First-principles data

At the rev-vdW-DF2 level, the band of the rock of CH3 bonded to N (mixed with the antisymmetric deformation of CH3 bonded to N; the 2nd highest in wavenumber of 4 such; one mode per cell) at the reacting site after the step O-H* + SiMe2(NMe2)2 → O-SiMe(NMe2)2* + CH4 on α-cristobalite SiO<sub>2</sub>(101) slab bearing 4.9 single silanols (≡Si-OH) per square nanometer of surface (1.6 nm² cell) (remark: not checked against measurements; the product may have lower forms) shows an infrared intensity (per cell, field normal to the surface) of 0.4 km/mol.